Formula & Case & Functional & QTAIM atomic charge of Ge in the ground state [e] & Change in Ge Bader charge relative to the perfect crystal [e] \\
\hline
germanium & defect pair of a substitutional As atom and a substitutional Sb atom (As$_{Ge}$–Sb$_{Ge}$), at the measured lattice, charge 0, atom: Ge with 1 As at 2.43 Å and 3 Ge at 2.45 to 2.46 Å, 2.4 Å from the defect & DFT-r2SCAN & 0.09 & 0.09 \\